α-cristobalite SiO2(101) slab bearing 4.9 single silanols (≡Si-OH) per square nanometer of surface, band of the O-H stretch of weakly hydrogen-bonded OH bonded to Si (the higher in wavenumber of 2 such; one mode per cell) at the reacting site after the step Mg-O-H* + HfCl4 → Mg-O-HfCl3* + HCl (earlier: MgCp2 binds at O-H and loses Cp as CpH, then H2O replaces the grafted group's Cp with OH, releasing CpH), computational cell 1.6 nm² in area | r2SCAN+rVV10 (remark: not checked against measurements; the product may have lower forms) | out-of-plane IR intensity per cell 4.7 km/mol